Computed values

Crystal & Symmetry & Case & Functional & Result \\
\hline
Co1 Ni4(0 0 1) surface & I4/m, No. 87 & film 5.2 angstroms in thickness & r2SCAN+rVV10 & magnetic moment per atom 1.01 μB/atom \\
Al1 As2 In2 Sb1(0 1 0) surface & Cm, No. 8 & film 10.8 angstroms in thickness & DFT-PBEsol & VBM depth below vacuum 4.86 eV \\
Al2 Cu2 Zn1(1 0 0) surface & Pmmn, No. 59 & film 6.1 angstroms in thickness & DFT-PBEsol & surface formation energy 1.40 J m⁻² \\
Ba2NiB2O6 & C2/m & (100) surface, 12.3 Å film & N12-SX & magnetic moment per atom 0.18 μB/atom \\
C1 In1 Zr6(11$\bar{2}$0) surface & R$\bar{3}$, No. 148 & film 8.5 angstroms in thickness & DFT-r2SCAN & D(E) averaged from about 0.2 eV below to about 0.2 eV above E$_F$ 1.102 states/eV per atom \\
Nb3PdS6 & R-3 & - & DFT-r2SCAN & lattice parameter a 5.918 Å; c-axis lattice parameter 18.33 Å; density 5.175 g/cm³; average nearest-neighbor distance ⟨d$_{NN}$⟩ 2.468 Å; minimum interatomic distance 2.461 Å \\
LaAuSi & P-6m2 & - & PET-OMat-S (machine-learned potential) & G$_H$ 38.27 GPa; modulus of elasticity (Hill average) 99.67 GPa; elastic tensor component C$_{11}$ 157.8 GPa; elastic tensor component C$_{12}$ 70.45 GPa; elastic tensor component C$_{13}$ 56.28 GPa; elastic tensor component C$_{33}$ 99.85 GPa \\
HfZr2Ti4N7 & R3m & O substituting for N (site 4 of 7), 14.3% O & PBEsol+DMFT & maximum dynamically screened moment of a d shell in the paramagnetic state 0.183 μ_B; max. d-shell μ$_{inst}$ 1.462 μ_B \\
Pd2AgCu9Sn4 & Pm & - & DFT-HSE06 & D(E) averaged from about 0.4 eV below to about 0.4 eV above E$_F$ 0.236 states/eV per atom \\
Ca1 Mo1 O4 & C2/c, No. 15 & $\mathrm{Ge_{Mo}}$ center, sublattice concentration 1/4 & r2SCAN+rVV10 & substitutional energy 6.28 eV \\
cubic Mn$_7$CdO$_{12}$ & - & neutral $\mathrm{V_{O}}$ center, 40-atom supercell, referenced to the pure elements & r2SCAN+rVV10 & formation energy 4.33 eV \\
O6 Ra1 Sb2(11$\bar{2}$0) surface & P$\bar{3}$1m, No. 162 & film 8.0 angstroms in thickness & DFT-PBEsol & surface formation energy 1.06 J m⁻² \\
PtSe2Br2 & C2/m & - & evGW0@r2SCAN & calculated E$_g$ 1.70 eV \\
C2 Mo1 Si1 Ti2 & P3m1, No. 156 & neutral $\mathrm{Mo_{Ti}}$ center (site 3 of 4), periodic cell with 48 atoms & DFT-r2SCAN & average outward breathing displacement of the defect's nearest neighbours 0.042 Å; largest host-atom relaxation distance 0.163 Å \\
RbRuF6 & R-3m & (11-20) surface, 3.9 Å film & DFT-PBEsol & magnetic moment per atom 0.38 μB/atom \\
Ag1 Ba1 Zn2(11$\bar{2}$0) surface & R$\bar{3}$m, No. 166 & film 4.5 angstroms in thickness & DFT-r2SCAN & work function Φ 2.88 eV \\